1. NaLaHf2O6 (I-42m): LDA electron effective mass m* 1.18 mₑ
2. monoclinic AgCl6Li5 (C2/m, monoclinic), (010)-plane biaxial strain: +2%: HSE06@PBE calculated VBM–CBM gap 5.31 eV
3. monoclinic Cd3Se4Zn (Cm, monoclinic), (010)-plane biaxial strain: +2%: PBEsol longest Cd bond length in the first coordination shell 2.686 Å, ε⊥ (normal to the (010) plane) -2.010 %
4. PbSiGe2 (P-4m2), +0.5% uniaxial strain along [110]: PBEsol E(ε) − E(0) 0.130 meV/atom, σ (uniaxial, tension positive) 0.307 GPa
5. orthorhombic Al4As3P (Amm2, orthorhombic): PET-MAD-S 1.6 (machine-learned potential) elastic Debye temperature θD 412.9 K
6. tetragonal strontium gallium tantalate (Sr2GaTaO6) (I4/m, tetragonal), -1% uniaxial deformation along [001]: HSE06@PBE calculated direct band gap 6.026 eV
7. zinc-blende GaSb (F-43m), on the lattice of GaBi: PBEsol compression modulus 30 GPa; vs measured: unstrained GaSb (zincblende, F-43m): bulk modulus = 56.9 GPa (elastic constants)
8. Sc2NF2Br (P-6m2): LDA enthalpy of formation -2.84 eV per atom